Computed values

Compound & Case & Theory & Formation energy with the Fermi level at midgap [eV] \\
\hline
cubic double perovskite Ba$_2$ScTaO$_6$ & tantalum antisite on the scandium site, at the chemical potential limit most favorable to the defect & r2SCAN with HSE06 band edges & -3.45 \\